BaRh2Al2 [I4/mmm]; DFT-PBE; atomic volume 21.3 Å3/atom
Pt-Zn-Sn compound PtZnSn [F4̄3m]; DFT-PBE; atomic volume 20.2 Å3/atom